r2SCAN gives MgGa6Al [P4/mmm, No. 123] (at 10 GPa) a volume of 15.5 Å^3/atom. HSE06 gives Hf2In2C [R-3m, No. 166] ((0001) plane strained biaxially by +3%) a volume of 20.5 Å^3/atom. PBEsol gives Na6AsPS8 [Pm, No. 6] (-1% [001] uniaxial strain) a volume of 26.1 Å^3/atom. PBEsol gives K2CuAgHf2Se6 [Amm2, No. 38] a volume of 23.9 Å^3/atom.